Calculated properties

At the DFT-PBEsol level, a neutral vacant nickel site (site 2 of 2) in orthorhombic Ni$_4$Zn$_3$Ga (Pmma) (32-atom cell) shows an electronic DOS in a window of about ±0.4 eV centered on the Fermi energy of 0.438 states/eV per atom.
According to DFT-HSE06, cubic SrAuBi (110) (F-43m) (12.5 Å film) has a calculated electronic band gap of 0.44 eV.
According to DFT-r2SCAN, a neutral vacant zinc site (site 1 of 3) in tetragonal La$_2$AgZn$_4$Ge$_3$ (P-4m2) (30-atom cell) has an average outward relaxation of the first-neighbor shell around the defect of -0.044 Å and a largest displacement magnitude among host-lattice atoms of 0.098 Å.
According to r²SCAN+SOC, the (100) surface of Nb5Sn (Cmmm) (9.2 Å film) has a calculated electronic band gap of 0.00 eV.
At the DFT-r2SCAN level, monoclinic SrPt$_4$Sb$_6$ (C2/c) shows a unit-cell parameter a of 9.290 Å, a b lattice parameter of 8.952 Å, a c of 12.99 Å, a crystal density of 9.829 g cm⁻³, a mean nearest-neighbour (NN) spacing of 2.677 Å and a conventional unit cell angle β of 91.43 degrees.
According to EAM (force field), tetragonal Ti$_2$Co$_2$Pd (100) (P4/mbm) (13.5 Å film) has a surface energy γ of 1.58 J/m2.
At the TASK level, cubic SiN$_2$ (Pa-3) shows a calculated direct band gap of 6.976 eV.
At the TM level, a selenium dopant on an oxygen site in orthorhombic Sc$_3$IrO (Cmcm) (1 in 6) shows an electronic DOS in a window of about ±0.4 eV centered on the Fermi energy of 0.714 states/eV per atom.
According to DFT-HSE06, tetragonal MgCd$_4$O$_5$ (001) (I4/m) (4.6 Å film) has a mean nearest-neighbour (NN) spacing of 2.202 Å, a separation of the film's two opposite outermost atomic planes of 2.325 Å and a shortest interatomic distance of 2.083 Å.
At the DFT-PBEsol level, a substitutional germanium dopant in ε-iron (1 in 36) (remark: doubtful: it relaxed to a cell whose proportions differ from the given one's by over 8%) shows an electronic DOS in a window of about ±0.4 eV centered on the Fermi energy of 1.207 states/eV per atom, a spin polarisation of the electronic states near the Fermi level of 0.96 %, a total magnetization of the cell of 3.799 μB and a maximum site-projected spin moment of 1.027 μB.
According to TPSS, a neutral vacant palladium site (4-fold site) in tetragonal Sr$_2$PtPd$_3$Ga$_4$ (P-4m2) (30-atom cell, from the pure elements) (remark: doubtful: it includes the strain energy of another functional's geometry) has a ΔE$_f$ of 1.08 eV.
At the DFT-HSE06 level, rhombohedral GaAl$_6$P$_2$As$_5$ (R3m) shows a calculated largest E$_g$ near the Fermi energy of 1.985 eV and a calculated E$_{LUMO}$ − E$_{HOMO}$ of 1.985 eV.
At the DFT-r2SCAN level, neutral aluminum on the gallium site (site 2 of 4) in monoclinic In$_3$Ga$_4$AlN$_8$ (Pm) (32-atom cell) shows an average outward relaxation of the first-neighbor shell around the defect of -0.052 Å and a largest displacement magnitude among host-lattice atoms of 0.057 Å.
At the DFT-PBEsol level, tetragonal ZrTi$_2$C$_3$ (100) (I4/mmm) (9.4 Å film) shows a calculated electronic band gap of 0.00 eV.
According to r²SCAN+rVV10, a zinc dopant on a gallium site in tetragonal Ag$_2$GaGeTe$_4$ (I-4) (1 in 4) has an electronic DOS in a window of about ±0.4 eV centered on the Fermi energy of 0.305 states/eV per atom.
At the OFR2 level, hexagonal BaSi$_4$O$_9$ (P-6c2) shows a calculated largest E$_g$ near the Fermi energy of 4.434 eV and a calculated E$_{LUMO}$ − E$_{HOMO}$ of 4.434 eV.
At the r²SCAN+SOC level, orthorhombic Au$_4$Si (001) (C222$_1$) (7.8 Å film) (remark: doubtful: it includes the strain energy of another functional's geometry) shows a surface energy γ of 0.95 J/m2.
At the DFT-PBEsol level, a neutral vacant indium site in a sheet of InGeS$_3$ (30-atom cell, from the pure elements) shows a ΔE$_f$ of 1.68 eV.
At the DFT-PBEsol level, a neutral vacant potassium site in tetragonal potassium tetrafluoroargentate(III) (I4/mcm) (24-atom cell) shows a total magnetization of the cell of 0.988 μB and a maximum site-projected spin moment of 0.093 μB.
According to r²SCAN+D3(BJ), a two-dimensional (2D) nanosheet of orthorhombic scandium oxybromide (Pmmn) (3 layers) (remark: doubtful: the cell may not be fully relaxed) has a thickness between the outermost atoms of 23.08 Å and an average spacing between adjacent layers of 8.642 Å.
According to MACE-MPA-0 (machine-learned potential), a neutral O interstitial in CaLa2SbN (P4/mmm) (30-atom cell, from the pure elements) has a ΔE$_f$ of -4.08 eV.
According to DFT-r2SCAN, a neutral Zn vacancy in ScZnCrO4 (Imma) (28-atom cell, from the pure elements) has a ΔE$_f$ of 4.66 eV.
According to LAK, a neutral vacant cadmium site (site 1 of 3) in monoclinic CdHgTe$_2$ (Pm) (24-atom cell, from the pure elements) (remark: doubtful: it includes the strain energy of another functional's geometry) has a ΔE$_f$ of 2.35 eV.
According to r²SCAN+SOC, tetragonal SrCa$_2$Zn$_2$ (100) (I4/mmm) (4.9 Å film) (remark: doubtful: it includes the strain energy of another functional's geometry) has a surface energy γ of 0.43 J/m2.
According to DFT-r2SCAN, Rb4IrO4 (C2/m) has a maximum site-projected spin moment of 1.361 μB.
According to MACE-MPA-0 (machine-learned potential), Ag substituting for Cu in Cu2CdSnSe2Te2 (Fmm2) (1 in 8) has an energy of substitution of 0.05 eV.
At the HISS level, orthorhombic gadolinium(III) telluride (001) (Pnma) (11.6 Å film) (remark: doubtful: it includes the strain energy of another functional's geometry) shows a surface energy γ of 0.71 J/m2.
According to HSE06+D3(BJ), a neutral vacant indium site (site 1 of 7) in trigonal In$_7$GaTe$_3$Se$_5$ (P3m1) (48-atom cell) (remark: doubtful) has a total magnetization of the cell of 1 μB.
At the MACE-MPA-0 (machine-learned potential) level, monoclinic InAl$_4$BP$_6$ (Cm) shows a formation energy of -0.36 eV per atom.
At the DFT-HSE06 level, trigonal Sr$_3$SeS$_2$ (P-3m1) shows a calculated electronic band gap of 3.21 eV.
At the DFT-r2SCAN level, a cadmium dopant on a silver site (9-fold site) in hexagonal CaAg$_4$Al$_6$ (P-6m2) (1 in 12) shows a unit-cell parameter a of 7.474 Å, a c of 4.206 Å, a mean distance between the dopant and its 9 nearest neighbours of 2.743 Å and a ΔV/V (per-atom volumes) of 1.042 %.
At the BEEF-vdW level, a two-dimensional (2D) nanosheet of monoclinic NbW$_2$S$_4$Te$_2$ (Cm) (2 layers) shows a work function of 5.59 eV.